First-principles data

At the transition-state theory on optB88-vdW//r2SCAN+rVV10 level, the reaction O-H* + Hf(OiPr)4 → O-Hf(OiPr)3* + iPrOH (Hf(OiPr)4 = tetraisopropoxohafnium) at a full inhibitor layer of bis(dimethylamino)dimethylsilane (bound by SiMe2(NMe2)2 + H* → SiC4H12N* + C2H7N; 1.7 per nm²) on a-HfO<sub>2</sub> slab with 6.7 surface OH per nm² (10 Pa gas pressure, 1.19 nm² cell) (remark: not checked against measurements; a surface atom is drawn up, over an unknown barrier; one patch of a glass that a learned potential made; with estimated vibrations) shows an Arrhenius desorption energy E<sub>des</sub> of the gaseous product, T = 250 °C of 0.71 eV and a log10 of the rate coefficient for desorption of the gaseous product in s⁻¹ at 250 °C of 10.5.

At the transition-state theory on r2SCAN+rVV10 level, the reaction Ru(acac)(CO)2* + H2 → RuH(CO)2* + Hacac on amorphous Ta2O5 with 4.7 OH per nm², carrying the product of O-H* + Ru(acac)2(CO)2 → O-Ru(acac)(CO)2* + Hacac (10 Pa gas pressure, 1.27 nm² cell) (remark: not checked against measurements; one patch of a glass that a learned potential made; the precursor's own reaction is doubtful; the reference surface relaxed to a lower form; the slab has a lower form) shows an Arrhenius desorption energy E<sub>des</sub> of the gaseous product, T = 250 °C of 0.65 eV, a lg(A/s⁻¹), desorption of the gaseous product, T = 250 °C of 18.0 and a log10 of the rate coefficient for desorption of the gaseous product in s⁻¹ at 250 °C of 11.8.

At the transition-state theory on r2SCAN+rVV10 level, the reaction C8H10N* + H2 → PhNMe2 + H* at a full inhibitor layer of N,N-dimethylaniline (bound by PhNMe2 → C8H10N* + ½ H2; 2.0 per nm²) on clean W(110) (10 Pa gas pressure, 1.48 nm² cell) (remark: this method missed its lab check on layers' densities and losses; other bonds change too) shows a log10 of the backward rate constant (s⁻¹) at 250 °C of -2.2, an Arrhenius desorption energy E<sub>des</sub> of the gaseous product, T = 250 °C of 3.58 eV, a lg(A/s⁻¹), desorption of the gaseous product, T = 250 °C of 20.9 and a log10 of the rate coefficient for desorption of the gaseous product in s⁻¹ at 250 °C of -13.5.

According to r2SCAN+rVV10, the reaction [C4H9S]* + MoCl5 → Cl* + [C4H9S]MoCl4 at a full inhibitor layer of butanethiol (bound by BuSH + NH2* → C4H9S* + NH3; 3.4 per nm²) on dimerized Si(100)-(2×1) slab bearing one NH<sub>2</sub> per dimer along one side of the row and one H per dimer along the other (simulation cell cross-section 1.18 nm²) has a Mo–S distance of the forming or breaking bond in the activated complex of 2.36 angstrom, a Cl–Si distance of the forming or breaking bond in the activated complex of 2.52 angstrom, a Mo–Cl distance of the forming or breaking bond in the activated complex of 2.48 angstrom and a S–Si distance of the forming or breaking bond in the activated complex of 2.85 angstrom.

According to transition-state theory on HSE06-D3(BJ)//r2SCAN+rVV10, the reaction O-H* + HfCl4 → O-HfCl3* + HCl at a full inhibitor layer of ethanol (bound by EtOH + OH* → C2H5O* + H2O; 3.4 per nm²), less one molecule per cell, on amorphous MoO<sub>3</sub> with an OH density of 4.1 nm⁻², as a model of native Mo oxide (10 Pa gas pressure, 1.46 nm² cell) (remark: not checked against measurements; from a constrained structure, not a true saddle; one patch of a glass that a learned potential made; the products lie above the transition state; with estimated vibrations) has a log10 of the net rate per site in s⁻¹ at 150 °C, ignoring competing reactions of 0.2, a log10 of the net rate per site in s⁻¹ at 250 °C, ignoring competing reactions of 2.8 and a log10 of the net rate per site in s⁻¹ at 350 °C, ignoring competing reactions of 2.9.

According to r2SCAN+rVV10, the reaction HfCp2Me2 → Hf(C5H5)2Me* + Me* (HfCp2Me2 = bis(cyclopentadienyl)dimethylhafnium) at a full inhibitor layer of butanethiol (bound by BuSH → C4H9S* + ½ H2; 6.1 per nm²) on clean Cu(111) (simulation cell cross-section 1.48 nm²) (remark: not checked against measurements; a product has no bond to the surface, and might desorb; a surface atom is drawn up, over an unknown barrier) has a reaction energy with the products still adsorbed, referenced to the separated reactants of 2.17 eV.

According to transition-state theory on rev-vdW-DF2//r2SCAN+rVV10, the reaction 2 C2H5S* → C4H10S* + S* at a full inhibitor layer of ethanethiol (bound by EtSH → C2H5S* + ½ H2; 5.0 per nm²) on bare TiN(100) (1.78 nm² cell) (remark: r2SCAN+rVV10 missed its lab check on layers' densities and losses; with estimated vibrations) has an Arrhenius activation energy in the forward direction at 250 °C of 1.42 eV, a lg(k<sub>forward</sub>/s⁻¹) at 250 °C of -0.5 and a log10 of the gross forward rate per site in s⁻¹ at 250 °C, not corrected for the reverse reaction of -0.5.

According to transition-state theory on r2SCAN+rVV10, ethanol adsorbed on bare TaN(100), cubic phase, distorted (10 Pa gas pressure, 1.54 nm² cell) (remark: not checked against measurements; a structure isn't fully relaxed; the ideal slab's distortion is peculiar to this cell) has a log10 θ<sub>mol</sub>,eq (fractional, non-reactive) at 250 °C of -1.0.

According to transition-state theory on optB88-vdW//r2SCAN+rVV10, the reaction Mo(CO)2(NO)* + H2 → MoH(CO)2(NO)* + H* (with that H on an atom that held the fragment) on amorphous TiO2 with 4.1 OH per nm², carrying the product of O-H* + Mo(MeCp)(CO)2(NO) → O-Mo(CO)2(NO)* + MeCpH (10 Pa gas pressure, 1.46 nm² cell) (remark: not checked against measurements; one patch of a glass that a learned potential made; the product can fall back, so it assumes a further step that takes 1 s; with estimated vibrations) has a log10 of the net rate per site in s⁻¹ at 150 °C, ignoring competing reactions of -9.8, a log10 of the net rate per site in s⁻¹ at 250 °C, ignoring competing reactions of -9.9, a log10 of the net rate per site in s⁻¹ at 350 °C, ignoring competing reactions of -10.0 and a log10 of the net rate per site in s⁻¹ at 450 °C, ignoring competing reactions of -10.1.

According to optB88-vdW//r2SCAN+rVV10, the reaction C7H18NSi* + H2 → SiMe3(NEt2) + H* at a full inhibitor layer of (diethylamino)trimethylsilane (bound by SiMe3(NEt2) → SiC7H18N* + ½ H2; 1.9 per nm²) on bare Ru(0001) (1.57 nm² cell) (remark: r2SCAN+rVV10 missed its lab check on layers' densities and losses; other bonds change too) has a reaction energy including product desorption, relative to the separated reactants of 0.59 eV and an energy required to desorb the gaseous product of 1.07 eV.

At the r2SCAN+rVV10 level, the reaction Mo(PhEt)(PhEt·H)* + H2 → MoH(PhEt)* + PhEt·H2 on β-Si3N4(0001) with 6.0 OH and 6.0 NH per nm², carrying the product of O-H* + Mo(PhEt)2 → O-Mo(PhEt)(PhEt·H)* (simulation cell cross-section 1.50 nm²) (remark: not checked against measurements; a higher saddle may lie on the way; a lower path may exist; the reference surface relaxed to a lower form; the slab has a lower form; the surface rearranged as it relaxed) shows a surface reaction barrier starting from the adsorbed state of 1.05 eV and an E<sub>TS</sub> relative to the separated reactants of 0.98 eV.

At the rev-vdW-DF2//r2SCAN+rVV10 level, the reaction O-[C3H9Si]* + Co(iPr-amd)2 → O-Co(iPr-amd)* + [C3H9Si]iPr-amd (Co(iPr-amd)2 = bis(N,N'-diisopropylacetamidinato)cobalt) at a full inhibitor layer of (dimethylamino)trimethylsilane (bound by SiMe3(NMe2) + H* → SiC3H9* + C2H7N; 2.8 per nm²) on a-SiO<sub>2</sub> slab with 4.1 surface OH per nm² (simulation cell cross-section 1.45 nm²) (remark: not checked against measurements; a higher saddle may lie on the way; from a constrained structure, not a true saddle; one patch of a glass that a learned potential made; the slab has a lower form) shows an E<sub>TS</sub> relative to the separated reactants of 2.38 eV and a surface reaction barrier starting from the adsorbed state of 3.11 eV.

According to rev-vdW-DF2//r2SCAN+rVV10, the reaction O-H* + MoO2(acac)2 → O-MoO2(acac)* + Hacac (MoO2(acac)2 = bis(acetylacetonato)dioxomolybdenum) at a full inhibitor layer of acetylacetone (enol) (bound by Hacac + OH* → C5H7O2* + H2O; 3.6 per nm²) on a-Al<sub>2</sub>O<sub>3</sub> slab with 7.2 surface OH per nm² (simulation cell cross-section 1.11 nm²) (remark: not checked against measurements; one patch of a glass that a learned potential made; the slab has a lower form) has an E<sub>TS</sub> relative to the separated reactants of 1.85 eV, a reaction energy with the products still adsorbed, referenced to the separated reactants of 0.07 eV and a reaction energy including product desorption, relative to the separated reactants of 0.33 eV.

At the transition-state theory on r2SCAN+rVV10 level, tricarbonyl(1,3-cyclohexadiene)ruthenium adsorbed on disordered RuO2 layer on Ru(0001), with 3.8 OH per nm² (a model of ruthenium's native oxide) (1.57 nm² cell) (remark: not checked against measurements; a lower, reacted state exists; one patch of a glass that a learned potential made) shows an Arrhenius desorption activation energy of the intact molecule at 250 °C of 0.94 eV, a log10 of the attempt frequency for molecular desorption in s⁻¹ at 250 °C of 17.8, a log10 of the rate constant for non-dissociative desorption in s⁻¹ at 150 °C of 6.6, a log10 of the rate constant for non-dissociative desorption in s⁻¹ at 250 °C of 8.8, a log10 of the rate constant for non-dissociative desorption in s⁻¹ at 350 °C of 10.2 and a log10 of the rate constant for non-dissociative desorption in s⁻¹ at 450 °C of 11.2.

According to transition-state theory on rev-vdW-DF2//r2SCAN+rVV10, MoO2Cl2 adsorbed on a full inhibitor layer of 3-hexyne (bound by hexyne + H* → C6H11*; 2.7 per nm²), less one molecule per cell, on amorphous WO<sub>3</sub> with an OH density of 4.1 nm⁻², as a model of native W oxide (10 Pa gas pressure, 1.46 nm² cell) (remark: not checked against measurements; one patch of a glass that a learned potential made; with estimated vibrations) has a log10 θ<sub>mol</sub>,eq (fractional, non-reactive) at 400 °C of -10.0.

According to r2SCAN+rVV10, the reaction Hf(NMe2)4 → Hf(NMe2)3* + NMe2* (Hf(NMe2)4 = tetrakis(dimethylamido)hafnium) on clean TiC(100) (simulation cell cross-section 1.21 nm²) (remark: crowded by its periodic images) has a Hf–N separation at the saddle point for the bond that breaks of 3.39 angstrom, a lower bound on ν<sub>imag</sub> of the transition state of 396 cm⁻¹ and a ZPE correction to the transition-state energy, relative to the separated reactants of 0.08 eV.